Simulation summary

[r²SCAN] amorphous InGaZnO4, Zn atom (bonded to 4 O; to 5 O without the defect; 2.30 Å from the defect) at interstitial H (charge +1; as a hydroxyl; nearest metals Zn at 2.3 Å, Zn at 2.4 Å, Zn at 2.5 Å, In at 2.5 Å and In at 2.7 Å) (remark: such values missed their lab check; a learned potential made the glass): ⁶⁷Zn C_Q = -21.0 MHz, EFG tensor asymmetry = 0.77